Computed values

Calculations on a neutral tin vacancy (next to 2 Ge, 1 Si and 1 Sn) in Ge4 Si1 Sn3 (Amm2, #38) (supercell of 32 atoms) with DFT-HSE06 (remark: doubtful: a label or description may not fit the structure that was computed) yield an average DOS within approximately ±0.4 eV of the Fermi level of 0.170 states/eV per atom.